DFT results

rVV10 gives WMoTe4 (Pmma) (-0.5% uniaxial strain along [001]) a longest distance from Mo to its first shell of neighbours of 2.765 Å and a mean transverse strain of 0.106 %.

r2SCAN meta-GGA predicts that W4Mo3N7 (P-6m2) (+2.4% biaxial strain in the (11-20) plane) (remark: doubtful) has a longest distance from Mo to its first shell of neighbours of 2.336 Å.

r2SCAN meta-GGA predicts that HfZrMo2Si2 (Pmc21) (-0.8% biaxial strain in the (001) plane) has a longest distance from Mo to its first shell of neighbours of 2.730 Å and a strain normal to the (001) plane of 0.660 %.

PBE+D3(BJ) predicts that MoW3S8 (Imm2) has a longest distance from Mo to its first shell of neighbours of 2.406 Å.

DFT (PBEsol) gives NbMoO5 (Amm2) (-0.5% uniaxial strain along [001]) a longest distance from Mo to its first shell of neighbours of 2.066 Å and a mean transverse strain of 0.129 %.

DFT (PBEsol) gives TaNbW2Mo2 (Amm2) (+0.8% biaxial strain in the (100) plane) a longest distance from Mo to its first shell of neighbours of 3.234 Å and a strain normal to the (100) plane of -0.591 %.

DFT (PBEsol) predicts that WMo3Ir2Pt2 (Pmm2) (+1.2% uniaxial strain along [010]) has a longest distance from Mo to its first shell of neighbours of 2.806 Å and a mean transverse strain of -0.276 %.

r2SCAN meta-GGA predicts that Ti2MoPtSi4 (Pm) (+2% biaxial strain in the (001) plane) has a longest distance from Mo to its first shell of neighbours of 2.790 Å and a strain normal to the (001) plane of -3.040 %.

PBE+D3(BJ) gives W3MoSe4Te4 (Pmm2) (+2% uniaxial strain along [001]) a longest distance from Mo to its first shell of neighbours of 2.731 Å and a mean transverse strain of -0.389 %.

DFT (PBEsol) gives MoGe2 (Pnma) (+1.2% uniaxial strain along [100]) a longest distance from Mo to its first shell of neighbours of 2.860 Å and a mean transverse strain of -0.285 %.

PBE+D3(BJ) predicts that Mo2ReS6 (Cm) (-1.5% biaxial strain in the (001) plane) has a longest distance from Mo to its first shell of neighbours of 2.413 Å and a strain normal to the (001) plane of 1.127 %.

DFT (PBE) gives ZrMoS5 (Pm) (at 2 GPa) (remark: doubtful: the cell's symmetry or starting geometry may have kept it from a lower structure) a longest distance from Mo to its first shell of neighbours of 2.513 Å and a change in volume of -5.188 %.